DFT results

Crystal, Symmetry, Case, Theory, Bader charge of As at the site nearest the fault plane [e], Nearest-neighbour distance of As at the site closest to the fault plane [Å], Bader charge on As in the bulk-like region far from the fault [e], Shortest interatomic distance to As at a site far from the fault [Å], Relaxation volume far from the fault [Å^3]
TaSi2, P6222, "As on Si's site at the stacking fault on (0001), with a shift of 1/6[2-1-10]", DFT (r2SCAN), -0.83, 2.613, -0.84, 2.603, 2.3